Q: What does r2SCAN+rVV10 give for Ag2InAlSe4 (space group I-4)?
A: The mean Bader charge (Ag) is 0.34 e, the mean Bader charge (In) is 1.16 e, the mean Bader charge (Al) is 2.22 e and the mean Bader charge (Se) is -1.01 e.